Simulation summary

| Formula | Symmetry | Functional | Computed energy gap [eV] |
|---|---|---|---|
| CaGeBr4 | R-3m | r2SCAN+rVV10 | 2.5 |
| Cs3YF6 | I4/mmm | HSE06 | 7.2 |